At the M06-SX level, CaZrN2 (R-3m, rhombohedral) shows a calculated band gap of 1.66 eV.
At the PBEsol level, 10H-SiC (P3m1, trigonal) (at 4 GPa) shows a calculated band gap of 1.90 eV. Measurements on SiC (hexagonal, P63mc) at ambient pressure find a band gap of 3.0 eV (293 K).
According to HSE06, BaPdZn2 (R-3m) (+1.2% biaxial strain in the (0001) plane) has a calculated band gap of 0.00 eV.
At the r2SCAN+rVV10 level, BaWF6 (Fm-3m, cubic) (+1% uniaxial strain along [001]) shows a calculated band gap of 0.00 eV.
According to evGW0@r2SCAN, BeCuP (F-43m, cubic) has a calculated band gap of 1.12 eV.
At the DD-PBE0 level, NaLiRaSnSe4 (I-4) (+2.4% uniaxial strain along [001]) shows a calculated band gap of 3.25 eV.
According to WC, VNi2Si2 (I4/mmm, tetragonal) has a calculated band gap of 0.00 eV.
According to HSE06, Ta2WMo (Fm-3m) has a calculated band gap of 0.00 eV.